DFT results

Crystal & Space group & Theory & Magnetic moment [μB/atom] & expt. \\
\hline
Ba2VInAl2S8 & P-42m & DFT-PBEsol & 0.1 & - \\
cubic perovskite FeLaO₃ & - & LAK & 1.0 & FeLaO3 (orthorhombic perovskite, Pnma): saturation moment per atom 0.0088 μB (single crystal, in a saturating field, weak ferromagnetic moment of canted antiferromagnet, bulk) \\
CoRu₉ & P6̄m2 & N12 & 0.1 & - \\
Ni₄Co & R3̄m & PBEsol+SOC & 0.8 & - \\